Calculated properties

Compound & Space group & Method & Remark & Result & observed \\
\hline
Pm-3n Nb3Ge(111) on P63/mmc Ru(0001) & - & r²SCAN+rVV10 & - & separation work 4.36 J m⁻²; shortest interfacial contact distance 2.47 Å; ΔΦ (Nb3Ge relative to Ru) -1.48 eV & - \\
tetragonal SrHCl(001) with a cubic VN(100) overlayer & - & r²SCAN+rVV10 & - & shortest interfacial contact distance 2.80 Å; potential step due to the interface dipole 0.378 eV & - \\
two-layer Cd(OH)2 slab & - & r²SCAN+rVV10 & this method failed a lab check: normal stiffness & normal stiffness 135 GPa/nm & - \\
Pn-3m SiC2N4(110) on Cmc21 HfGeTe4(010) & - & r²SCAN+rVV10 with HSE06 band edges & - & barrier height for holes going from SiC2N4 to HfGeTe4 -2.55 eV; barrier height for electrons going from HfGeTe4 to SiC2N4 2.36 eV & - \\
Fm-3m YSb(100) on Pnna GeAsSe(001) & - & r²SCAN+rVV10 & - & shortest interfacial contact distance 3.06 Å; potential step due to the interface dipole -0.0696 eV & - \\
tetragonal LiOH(001) covered by cubic Si(100) & - & r²SCAN+rVV10 with HSE06 band edges & - & barrier height for holes going from Si to LiOH 1.49 eV; barrier height for electrons going from LiOH to Si -3.58 eV & - \\
Nb5Te4 & I4/m & DFT (r2SCAN) & - & crystal density 8.11 g cm⁻³; decomposition energy ΔE_d (compound minus competing phases) 17 meV per atom; cohesive energy (E_coh) 5.03 eV atom⁻¹; DOS at the Fermi level 0.57 per eV per atom & - \\
SnGe3 & P-4m2 & DFT (r2SCAN) & - & formation energy per atom 0.05 eV atom⁻¹ & - \\
Mn6GeSi (11-20) surface & P-6m2, No. 187 & DFT (r2SCAN) & - & γ_surf 1.68 J m⁻² & - \\
anosovite-type Ta3N5(110) covered by rhombohedral MgTiO3(01-12) & - & r²SCAN+rVV10 with HSE06 band edges & - & barrier height for holes going from MgTiO3 to Ta3N5 -2.01 eV; barrier height for electrons going from Ta3N5 to MgTiO3 1.02 eV & - \\
hexagonal AlN(11-20) with a tetragonal Ti5Se4(100) overlayer & - & r²SCAN+rVV10 & this method failed a lab check: work of separation & separation work 0.389 J m⁻² & - \\
rhombohedral Ca2AsI(0001) with a cubic PtSn2(111) overlayer & - & r²SCAN+rVV10 & - & shortest interfacial contact distance 3.68 Å; potential step due to the interface dipole 0.146 eV & - \\
monolayer WSe2 on Mo(110) & - & r²SCAN+rVV10 & - & unrelaxed separation energy per unit area 1.28 J m⁻²; interfacial spacing 2.53 Å; contact work function 4.77 eV; vacuum level with the sheet relative to that without it -0.584 eV & - \\
GaN/AlN interface on a (0001) GaN substrate & - & HSE06 + SOC & this method failed a lab check: barrier for holes & barrier height for holes going from GaN to AlN 0.494 eV & the interface of GaN with AlN (wurtzite): valence band offset = 0.57 eV (in size, film, AlN grown on GaN, strained) \\
R-3m NaInSe2(10-14) on F-43m ZnTe(110) & - & r²SCAN+rVV10 & - & separation work 0.376 J m⁻²; shortest interfacial contact distance 2.52 Å; potential step due to the interface dipole -0.976 eV & - \\
P-4m2 AlInAs2(100) [zincblende (110)] on P21/m HfS3(001) & - & r²SCAN+rVV10 & - & separation work 0.242 J m⁻²; shortest interfacial contact distance 3.37 Å; potential step due to the interface dipole 0.142 eV & - \\
orthorhombic RuSb2(110) covered by cubic GaP(110), coincidence cell 2 & - & r²SCAN+rVV10 with HSE06 band edges & - & barrier height for holes going from GaP to RuSb2 -0.296 eV; barrier height for electrons going from RuSb2 to GaP 1.40 eV & - \\
Sc2Si2O7 & P2_1/c, No. 14 & DFT (r2SCAN) & - & work of adhesion at the interface with Ag(001) calculated with the r2SCAN functional 0.26 J m⁻²; interfacial energy with Ag(001) (r2SCAN) 1.83 J m⁻²; wetting ratio W_ad/2γ with Ag(001) (r²SCAN) 0.13 & - \\
Zr2PbC & P63/mmc & DFT (r2SCAN) & - & volume per atom 18.7 Å3/atom & - \\
MnNi12Sb3 & P4/mmm, No. 123 & DFT (r2SCAN) & - & formation energy per atom -0.12 eV atom⁻¹ & - \\
P-421m BaSe3(101) on P-3m1 MgI2(0001) & - & r²SCAN+rVV10 with HSE06 band edges & - & barrier height for holes going from BaSe3 to MgI2 1.71 eV; barrier height for electrons going from MgI2 to BaSe3 -0.569 eV & - \\
orthorhombic perovskite GdGaO3(100) with a tetragonal MnIr(112) overlayer & - & r²SCAN+rVV10 & this method failed a lab check: work of separation & separation work 2.16 J m⁻² & - \\
F-43m BP(110) on C2/m As2Te3(201) & - & r²SCAN+rVV10 with HSE06 band edges & - & barrier height for holes going from BP to As2Te3 -0.570 eV; barrier height for electrons going from As2Te3 to BP 0.715 eV & - \\
P3121 GeO2(10-11) on I4/mmm Li2CN2(101) & - & r²SCAN+rVV10 with HSE06 band edges & - & barrier height for holes going from GeO2 to Li2CN2 -2.35 eV; barrier height for electrons going from Li2CN2 to GeO2 -1.84 eV & - \\